Computed values

r2SCAN molecular dynamics run on rearranged form of bare monoclinic HfO2(001), recoil ejection of O from the surface, kick 25° from the outward normal at a random open azimuth to the O atom, which has 2 O-Hf bonds to the surface and is outermost, 1.06 nm² cell at 0 K (remark: not checked against measurements) finished: estimated outward kinetic energy Ek retained by the oxygen atom after ejection by a recoil of 10.83 eV = 0.22 eV, estimated outward kinetic energy Ek retained by the oxygen atom after ejection by a recoil of 11.58 eV = 0.82 eV, estimated outward kinetic energy Ek retained by the oxygen atom after ejection by a recoil of 15.33 eV = 3.85 eV